Computed values

crystal	space group	system	experiment	method	result
BaGe₂P₂	No. 105	at T = 300 K	-	r2SCAN meta-GGA	lattice thermal conductivity along the a axis 2.2 W m-1 K-1; b-axis lattice thermal conductivity 2.2 W m-1 K-1; κL,c 2.3 W m-1 K-1
KNaEuTaO5	P4/nmm	at 300 K	-	r2SCAN meta-GGA	lattice thermal conductivity along the a axis 3.6 W m-1 K-1; b-axis lattice thermal conductivity 3.6 W m-1 K-1; κL,c 2.3 W m-1 K-1
zircon-type ytterbium vanadate	-	at T = 600 K	-	r2SCAN meta-GGA	lattice contribution to the thermal conductivity 2.6 W m-1 K-1; lattice thermal conductivity κl in the absence of isotopic disorder 2.6 W m-1 K-1; lattice thermal conductivity at a grain size of 100 nm 2.3 W m-1 K-1; thermal diffusivity α (lattice only) 0.90 mm²/s; heat capacity at constant volume (Cv) 2.93 MJ/(m³ K); heat-capacity-weighted phonon–phonon linewidth in per cent of frequency 7.4
Gd₅As₂O₁₀I	No. 12	at T = 600 K	-	r2SCAN meta-GGA	lattice thermal conductivity along the a axis 1.6 W m-1 K-1; b-axis lattice thermal conductivity 1.9 W m-1 K-1; κL,c 1.0 W m-1 K-1
strontium magnesium rhodium oxide Sr₂MgRhO₆	No. 87	at T = 300 K	-	r2SCAN meta-GGA	lattice contribution to the thermal conductivity 2.5 W m-1 K-1; lattice thermal conductivity κl in the absence of isotopic disorder 2.6 W m-1 K-1; lattice thermal conductivity at a grain size of 100 nm 2.3 W m-1 K-1; thermal diffusivity α (lattice only) 0.93 mm²/s; heat capacity at constant volume (Cv) 2.73 MJ/(m³ K); heat-capacity-weighted phonon–phonon linewidth in per cent of frequency 3.7
barium lanthanum tantalum nitride BaLa₂Ta₂N₆	No. 139	at T = 300 K	-	r2SCAN meta-GGA	lattice contribution to the thermal conductivity 5.4 W m-1 K-1; lattice thermal conductivity κl in the absence of isotopic disorder 5.4 W m-1 K-1; lattice thermal conductivity at a grain size of 100 nm 4.3 W m-1 K-1; thermal diffusivity α (lattice only) 2.6 mm²/s; heat capacity at constant volume (Cv) 2.09 MJ/(m³ K); heat-capacity-weighted phonon–phonon linewidth in per cent of frequency 3.0
CdSiP2	I-42d	at 300 K	thermal conductivity = 13.6 W/(m K) (chalcopyrite, single crystal)	r2SCAN meta-GGA	lattice contribution to the thermal conductivity 13 W m-1 K-1; lattice thermal conductivity κl in the absence of isotopic disorder 13 W m-1 K-1; lattice thermal conductivity at a grain size of 100 nm 3.8 W m-1 K-1; thermal diffusivity α (lattice only) 7.7 mm²/s; heat capacity at constant volume (Cv) 1.66 MJ/(m³ K); heat-capacity-weighted phonon–phonon linewidth in per cent of frequency 0.82
ordered Mg₀.₂₅Hg₀.₅Cd₀.₂₅S	No. 121	at T = 300 K	-	r²SCAN+rVV10	lattice contribution to the thermal conductivity 0.91 W m-1 K-1; lattice thermal conductivity κl in the absence of isotopic disorder 0.92 W m-1 K-1; lattice thermal conductivity at a grain size of 100 nm 0.78 W m-1 K-1; thermal diffusivity α (lattice only) 0.59 mm²/s; heat capacity at constant volume (Cv) 1.55 MJ/(m³ K); heat-capacity-weighted phonon–phonon linewidth in per cent of frequency 3.9